Computed values

Within r2SCAN, cubic intermetallic MgZrIrIn in F-43m (ε<sub>biax</sub> = -1.5% in the (001) plane) is found to have a total energy per atom referenced to zero strain of 2.779 meV per atom and a mean in-plane stress σ<sub>∥</sub> (positive = tensile) of -1.623 GPa.